DFT results

## bare C54-TiSi2(001), reaction Ru(dmbd)(CO)3 → C9H9O3Ru* + H* (by C-H scission; Ru(dmbd)(CO)3 = tricarbonyl(2,3-dimethylbutadiene)ruthenium), 1.57 nm² cell
r²SCAN+rVV10 results
remark: other bonds change too; the slab has a lower form
Bader charge on the reacting Ti atom in the transition state: 1.33 e
Bader charge on the reacting C atom in the transition state: -0.21 e
Bader charge on the reacting H atom in the transition state: -0.25 e

## clean TiN(100) surface, reaction [CH3O]* + Mo(NtBu)2(NMe2)2 → NMe2* + [CH3O]Mo(NtBu)2(NMe2) (Mo(NtBu)2(NMe2)2 = bis(tert-butylimido)bis(dimethylamido)molybdenum) at a full inhibitor layer of trimethoxy(propyl)silane (bound by Si(nPr)(OMe)3 → SiC5H13O2* + CH3O*; 1.7 per nm²), 1.78 nm² cell
r²SCAN+rVV10 results
remark: an unconfirmed saddle
Bader charge on the reacting Ti atom in the transition state: 1.91 e
Bader charge on the reacting O atom in the transition state: -1.20 e
Bader charge on the reacting Mo atom in the transition state: 2.32 e
Bader charge on the reacting N atom in the transition state: -1.16 e

## OH-terminated amorphous TiO<sub>2</sub> (4.1 OH nm⁻²), reaction EtOH → OEt* + H* (by O-H scission; EtOH = ethanol), 1.46 nm² cell
r²SCAN+rVV10 results
remark: one patch of a glass that a learned potential made; the saddle may be that of another motion
Bader charge on the reacting Ti atom in the transition state: 2.33 e
Bader charge on the reacting H atom in the transition state: 0.61 e